Calculated properties

2H-aluminum nitride, Pd-for-Al substitution, charge 0, spin 3/2, about C3v symmetry, nucleus: N with 4 Al at 1.88 to 1.90 Å, 4.8 Å from the atom with the most spin, mean of 6 alike by hybrid DFT (HSE06) -> ¹⁴N Fermi contact hyperfine constant 0.71 MHz, dipolar hyperfine coupling T of ¹⁴N (A∥ = A$_{iso}$ + 2T) 0.31 MHz, ¹⁴N NQCC -0.14 MHz, η$_Q$ 0.23, spin density integrated over the atom's Voronoi cell 0.014 electrons, s-orbital spin population in the atom's PAW sphere 0.001 electrons
pristine Mo(110), band of the bend of SiH bonded to four Mo (2 modes per cell) at the reacting site after the step SiH2* → SiH* + H* (earlier: SiH4 dissociates at its bond to H, then the fragment gives H to the face), 1.1 nm² cell by DFT-PBEsol (remark: such values missed their lab check in r2SCAN+rVV10; the product may have lower forms) -> harmonic band position averaged over modes with intensities as weights 448 cm⁻¹
hexagonal hafnium diboride (P6/mmm), added Mo atom, having taken the site of one B, which it pushed off by DFT (r2SCAN) -> local magnetic moment on Mo 0 Bohr magnetons, relaxation volume 30.8 Å³, closest Mo-B contact 1.96 Å, closest Mo-Hf contact 2.47 Å
oxygen incorporated interstitially at the asymmetric Σ75 (3 $\bar{4}$ 0)/(2 $\bar{1}$1 10) interface between CsCl-type NiAl grains misoriented by 52.2°, site ranked 3 of 141 from the most stable by a learned potential, 0.81 solute atoms per nm² by DFT (r2SCAN) (remark: not checked against measurements; counted from an added atom in the bulk, though it's lower there on a host's site; may depend on the cell's size) -> segregation energy from an interstitial site in bulk NiAl (negative if bound) -2.01 eV
α-gallium nitride, defect pair of a Be-for-Ga substitution and a Mn-for-Ga substitution, in its lowest form at each charge by DD-r²SCAN (remark: not checked against measurements) -> lowest eigenvalue of the elastic dipole tensor in charge state +1, with the Fermi level at the VBM (positive for lattice expansion) -10.7 eV, intermediate principal value of the elastic dipole tensor (positive = expansive) for charge state +1, Fermi level at the VBM -9.5 eV, highest elastic dipole principal value for the defect with charge +1, Fermi level at the top of the valence band (expansion positive) -6.9 eV
α-cristobalite SiO2(101) with 2.4 OSiMe3 and 2.4 OH per nm², surface O atom (bonded to H and Si, and to Mo of the adsorbate; 3.4 Å below the adsorbate-free surface's top heavy atom) beside intact adsorbed MoCl5, coverage 0.61 per nm² by HSE06 ΔSCF on r²SCAN+rVV10 geometries (remark: its lab check passed, but had no case like this; one of several forms of this termination) -> BE(O 1s) relative to E$_{vac}$ of the surface prior to adsorption (single-line experimental calibration) 538.67 eV, O 1s CLS relative to the substrate component 1.45 eV
diamond cubic silicon (Fd$\bar{3}$m), defect pair of a C substitutional and the Co interstitial, net spin 2 μB at charge +1 and 1 μB at charge 0 by DD-r²SCAN (remark: the pair isn't bound at some charges; from an extrapolated curve; such barriers missed their lab check, and real ones can be far lower) -> electron capture barrier E$_b$ (classical, CCD, initial charge state q = +1) 0.11 eV, hole capture barrier E$_b$ (classical, CCD, initial charge state q = 0) 0.03 eV
hexagonal silicon carbide (P6$_3$mc), Cl on C's site at the C core of the Frank partial of vacancy type, 4H polytype, Burgers vector 1/4[0001], line along ⟨11-20⟩, fault plane (0001), lowest core structure found, one defect per 12.3 Å of line by DFT (r2SCAN) -> d$_{NN}$(Cl) at the dislocation core, q = 0 2.12 Å, net atomic charge of Cl at the dislocation core from Löwdin population analysis, charge state 0 0.03 e, local magnetic moment of Cl at the dislocation core, charge state 0 (Hirshfeld partitioning) 0.04 Bohr magnetons, lowest-energy site to core center distance (q = 0) 2.3 Å, excess Voronoi volume, in the undecorated dislocation core, of the lowest-energy site for defect charge 0 -0.4 %
cubic scandium oxide (Ia$\bar{3}$), Se-for-O substitution by DD-RSH-CAM (remark: this charge state isn't settled) -> nearest-neighbour Se–O distance, charge state +6 1.68 Å, Se dopant offset from the lattice site at q = +6 2.17 Å, nearest-neighbour Se–O distance, charge state +4 1.74 Å, Se dopant offset from the lattice site at q = +4 1.80 Å, nearest-neighbour Se–O distance, charge state +2 1.81 Å, Se dopant offset from the lattice site at q = +2 0.80 Å
H/Ge(111) at a coverage of one H on every top-layer Ge atom, etch step (*Ge)3GeBr + HBr(g) → (*Ge)2GeBr2 + *GeH (HBr breaking the Ge-Ge back bond), 1.25 nm² cell by r²SCAN+rVV10 (remark: not checked against measurements) -> ΔE$_{ads}$ prior to reaction (< 0 when bound) -0.23 eV, E$_{rxn}$ (product minus isolated reactants) 0.48 eV
gas-phase silylation Mo((CH3)3CN)2Cl2 + SiH4 → Mo((CH3)3CN)2(SiH3)Cl + HCl by ωB97X-D3(BJ) -> reaction entropy change ΔS at 298 K and a pressure of 1 bar 9.5 J/(mol K), ZPE correction to ΔH$_{rxn}$ -2.1 kJ/mol
cubic ruthenium monosilicide (Pm$\bar{3}$m), under a constant hydrostatic pressure of 4 GPa, in tension along [100], other stresses relaxed, stress and strain counted from the hydrostatic state by DFT (r2SCAN) (remark: past the first instability in r2SCAN) -> true stress at 8.8% tensile strain 29.7 GPa, true stress at 10% tensile strain 30.9 GPa, true stress at 10.9% tensile strain 31.0 GPa, true stress at 12.5% tensile strain 30.3 GPa, true stress at 15% tensile strain 28.9 GPa
an extra Ni atom in amorphous Nb2O5, charge +2, Fermi level at mid-gap, mean over cells' lowest sites by r²SCAN+rVV10 on r²SCAN geometries (remark: not checked against measurements; a learned potential made the glass) -> solution energy relative to bulk Ni -1.58 eV, solution energy relative to a free Ni atom -6.42 eV
rutile titanium dioxide, defect pair of an Al-for-Ti substitution and a F-for-O substitution, charge 0, atom: F with 1 Al at 1.91 Å, 2 Ti at 2.16 to 2.18 Å and 1 O at 2.47 Å, part of the defect by PBEsol ΔSCF on r²SCAN geometries (remark: such values missed their lab check, which had only other elements) -> F 1s BE shift referenced to the fluorine-on-oxygen defect with charge +1 0.28 eV
In-Ga-Zn oxide (amorphous, 1:4:1 metal atomic ratio), O atom (bonded to 1 In, 2 Ga and 1 Zn; 2.39 Å from the defect) at an O vacancy holding two H (charge +2; as one H on metal and a hydroxyl; the missing O was bonded to 1 In, 1 Ga and 1 Zn; nearest metals Ga at 2.1 Å, Zn at 2.2 Å, In at 2.7 Å, Ga at 2.8 Å and Zn at 3.1 Å) by HSE06 on r²SCAN geometries (remark: such values missed their lab check; a learned potential made the glass) -> ¹⁷O quadrupole coupling constant (C_Q) 1.56 MHz
tetragonal dititanium nitride (P4$_2$/mnm), Pd-for-Ti substitution, rich limits set by the pure elements or spontaneous vacancies, ignoring other compounds by DFT (r2SCAN) (remark: not checked against measurements) -> dissolution energy of Pd from bulk Pd (Ti-rich) 2.85 eV, dissolution energy of Pd from bulk Pd (N-rich) 0.64 eV
the gas-phase reaction Hf(CH3O)(MeCp)2(CH3) + SiH3OSiOSiH3 → Hf(Si(CH3)(OSiH3)2)(CH3O)(MeCp)2, second reactant: a molecular model of a twofold Si, which is a silylene; surface modeled: silica by PBE0-D3(BJ)//ωB97X-D3(BJ) (remark: not checked against measurements) -> Δ$_r$H(298 K) -200.4 kJ/mol
ScAl (Pm-3m), antisite disorder, long-range order parameter 0.75, where 1 is ordered and 0 random, begun with parallel moments, atoms at rest, averaged over directions by r²SCAN + Kubo-Greenwood on PBEsol geometries (remark: not checked against measurements; this functional tends to overestimate metals' moments; relaxed without spin) -> residual resistivity ρ_↑ of the spin channel parallel to the initial magnetic moments 330 micro-ohm cm, spin-down residual resistivity (spin antiparallel to the initial moments) 300 micro-ohm cm
O-site N near the a-HfO$_2$/a-InGa$_3$Zn$_2$O$_8$ interface, 2.3 Å into the amorphous InGa3Zn2O8 from interface 1, at a site bonded to 2 Ga + 1 In by TASK (remark: one site in one model; includes a wider rearrangement of the stack; not converged with the cell's size; the same calculation in HSE06 missed its lab check) -> ε(+1/0) − E$_{VBM}$, a-InGa$_3$Zn$_2$O$_8$ 1.17 eV, ε(0/-1) − E$_{VBM}$, a-InGa$_3$Zn$_2$O$_8$ 1.33 eV
Si–Si bond scission by HF$_2$⁻ in water for the silicon model cluster Si(SiH$_3$)F$_2$–SiH$_3$, 4 further explicit waters, etchant at 1 mol/L, associative path by ωB97M-V/SMD//B3LYP-D4 (remark: this method missed its lab check) -> electronic energy change on forming the reactant complex from the isolated reactants -39.3 kJ/mol, electronic energy of the first intermediate (adduct) relative to the separated reactants -62.1 kJ/mol, SCF energy of TS2 relative to the separated reactants, Si-F bond making with H transfer -31.4 kJ/mol, ΔE$_{el}$(separated reactants → adduct IM2) -55.3 kJ/mol, electronic energy of the third transition state relative to the separated reactants (Si-Si breaks) -18.9 kJ/mol, ΔE$_{el}$ of INT3 relative to the separated reactants, bond broken and new group on the center -38.1 kJ/mol
zinc-blende GaAs (F-43m), As on Ga's site next to Be on Ga's site, in its lowest form at each charge by hybrid DFT (HSE06) -> Fermi level above E$_V$ at which the stable charge state changes between 0 and -1, for a hydrostatic volume change of -1.5% 1.081 eV, Fermi level above E$_V$ at which the stable charge state changes between 0 and -1, for a hydrostatic volume change of +1.5% 1.031 eV, (0/-1) transition level above the valence band maximum under -2% biaxial (001) in-plane strain, for the lowest-energy orientation 0.998 eV, (0/-1) transition level above the valence band maximum under +2% biaxial (001) in-plane strain, for the lowest-energy orientation 0.867 eV, (0/-1) charge transition level above the VBM at -1% strain under uniaxial stress along [110], most favorable defect orientation 0.997 eV, (0/-1) charge transition level above the VBM at +1% strain under uniaxial stress along [110], most favorable defect orientation 1.004 eV
In-Ga-Zn oxide (amorphous, 2:3:1 metal atomic ratio), In atom (bonded to 5 O; 2.65 Å from the defect) at interstitial H (charge +1; as a hydroxyl; nearest metals Ga at 2.4 Å, Ga at 2.5 Å, In at 2.7 Å, Ga at 2.9 Å and Ga at 3.0 Å) by DFT (r2SCAN) (remark: such values missed their lab check, which had only other elements; a learned potential made the glass) -> C_Q(¹¹⁵In) 254 MHz, asymmetry parameter η of the electric field gradient tensor 0.88
In-Ga-Zn oxide (amorphous, 4:2:3 metal atomic ratio), O atom (bonded to 1 In and 3 Zn; 2.94 Å from the defect) at an O vacancy (charge 0; the missing O was bonded to 1 In, 1 Ga and 2 Zn; nearest metals Ga at 1.5 Å, Zn at 1.7 Å, Zn at 2.1 Å, In at 2.4 Å and Zn at 3.4 Å) by DFT (r2SCAN) (remark: not checked against measurements; a learned potential made the glass; with the core hole its sign may differ) -> O 1s binding energy shift without final-state effects, relative to the O average in the defect-free film -0.29 eV, defect-induced initial-state shift in the O 1s binding energy of the same atom 0.12 eV
a-Ga$_2$O$_3$, O atom (bonded to 3 Ga; 2.84 Å from the defect) at an O vacancy holding one H (charge -1; as H on metal; the missing O was bonded to 3 Ga; nearest metals Ga at 1.6 Å, Ga at 1.9 Å, Ga at 2.1 Å, Ga at 3.2 Å and Ga at 3.4 Å) by DFT (r2SCAN) (remark: such values missed their lab check; a learned potential made the glass; metals trap two of the electrons) -> ¹⁷O quadrupole coupling constant (C_Q) 5.73 MHz, asymmetry parameter η of the electric field gradient tensor 0.40
the aqueous cleavage of the Si-Ge bond of Si(GeH3)(OH)2-GeH3 (a cluster model of SiGe) by H3PO4, 3 further explicit waters, etchant at 1 mol/L, associative path by ωB97M-V/SMD//B3LYP-D4 (remark: this method missed its lab check) -> ΔG(INT1, adduct) at 25 °C relative to separated reactants 56.5 kJ/mol
*Si$_3$H$_8$ → *SiH$_3$SiH$_2$SiH$_2$ + *H on the Si/Ti-terminated Ti$_5$Si$_3$(0001) facet by harmonic transition-state theory on optB88-vdW//rev-vdW-DF2 (remark: the same calculation in rev-vdW-DF2 missed its lab check on barriers; the program warned about an electronic state; it probably has a faster way to split) -> log10 of the forward rate constant in s⁻¹ at 200 °C 9.7, log10 of the forward rate constant in s⁻¹ at 300 °C 10.1, log10 of the forward rate constant in s⁻¹ at 400 °C 10.4, common logarithm of the reaction probability per molecule striking the surface from the gas at 300 °C 0.0
gas-phase dissociation Mg(OH)(dmap)⁺ (rearranged) → Mg(dmap)⁺ + OH, dmap: 1-dimethylamino-2-propoxo by ωB97M-V//ωB97X-D3(BJ) (remark: not checked against measurements) -> dissociation energy at 0 K 2.69 eV
the second transition state in the aqueous cleavage of the Si-P bond of SiF3-PH2 (a cluster model of phosphorus-doped silicon) by HF2⁻, 3 further explicit waters, etchant at 1 mol/L, associative path; at this point: Si-F forms and H transfer by ωB97M-V/SMD//B3LYP-D4 -> WBI of the Si–P bond to the leaving group 0.80, IAO-derived charge of the silicon center 1.79 e, IAO partial charge of the leaving phosphorus atom -0.24 e, Wiberg bond index of the forming Si–F bond 0.14
formation of [Pd(C$_2$O$_4$)$_2$]²⁻ from [Pd(C$_2$O$_4$)(H$_2$O)$_2$] and C$_2$O$_4$²⁻ with release of 2 H$_2$O in aqueous solution, ligand, in any protonation state: oxalate by ωB97M-V/SMD//B3LYP-D4 with no outer waters (remark: this method missed its lab check; the method's mean absolute error on like measurements is 9.3 log units) -> log10 of the association constant at 25 °C 16.0, standard free energy of reaction (ΔG°_r, 25 °C) -91.1 kJ/mol
antiferrodistortive strontium titanate, Pd-for-Ti substitution, charge -2, spin 1, about Ci symmetry, nucleus: O with 1 Ti at 1.80 Å, 1 Pd at 2.12 Å and 4 Sr at 2.64 to 2.89 Å, 2.12 Å from the atom with the most spin, mean of 6 alike by PBEsol on HSE06 geometries (remark: some of the distortion may be the host's own) -> ¹⁷O hyperfine coupling (A$_{xx}$ + A$_{yy}$ + A$_{zz}$)/3 -40.0 MHz, A$_{dip}$(¹⁷O) (A∥ = A$_{iso}$ + 2A_dip) -7.49 MHz, ¹⁷O quadrupole coupling constant -2.06 MHz, spin density integrated over the atom's Voronoi cell 0.095 electrons
hexagonal lanthanum oxide (P$\bar{3}$m1), C-for-O substitution, net spin 1 μB at charge +5 and 0 μB at charge +4, in a metastable form at charge +5 by DD-r²SCAN (remark: it has rearranged away from the named sites; one charge is never the lowest (negative U); an unsure charge correction; such barriers missed their lab check, and real ones can be far lower) -> activation barrier for capture of an electron at charge +5, Marcus model 1.96 eV
clean Rh(100) surface after uptake of 13.9 I atoms/nm², 1.15 nm² cell by r²SCAN+rVV10 (remark: a rebuilt layer, which a real surface needn't reach; its electronic state is in doubt; r2SCAN+rVV10's magnetism here may be an artefact) -> Q$_{Bader}$ (mean, before modification) of surface Rh that ends up bonded to 2 added I -0.04 e, average Bader charge on surface Rh atoms with 2 added I, after surface modification 0.01 e, mean d(Rh–Rh) of intact back bonds, pre-modification, surface Rh receiving 2 added I 2.648 Å, mean d(Rh–Rh) of intact back bonds, post-modification, surface Rh with 2 added I 2.667 Å